Calculated properties

* tetragonal Ti4O5 (I4/m, #87): r2SCAN density ρ 4.97 g/cm^3, energy above the lowest-energy combination of other phases 52 meV/atom, cohesive energy per atom 6.60 eV/atom, DOS(EF) 0.35 per eV per atom